Calculated properties

| compound | case | method | remark | lower limit of log_10[R_uptake(Ru(0001))/R_uptake(SiOCH)] at 150 °C | upper end of the range of log10(rate on Ru(0001) / rate on SiOCH) for uptake at 150 °C |
|---|---|---|---|---|---|
| bare Ru(0001) versus methylated amorphous SiO2 (a model of SiOCH), with 2.8 Si-CH3 and 1.4 OH per nm² | initial uptake of bis(ethylcyclopentadienyl)ruthenium after the inhibitor thiophene (100 Pa; a layer with a one-molecule gap in each cell wherever it stays), precursor partial pressure 10 Pa | transition-state theory on optB88-vdW//r²SCAN+rVV10 (no better than guessing on published processes) | r2SCAN+rVV10 missed its lab check on sticking probabilities; first steps on ideal surfaces, not a film's selectivity; one patch of a glass that a learned potential made; the limits are for a further step that takes 1 s or no time; the slab may have a lower form; this approach missed its lab check on selectivity; uptake on Ru(0001) may be too high; uptake on SiOCH may be too high | 14.3 | 18.0 |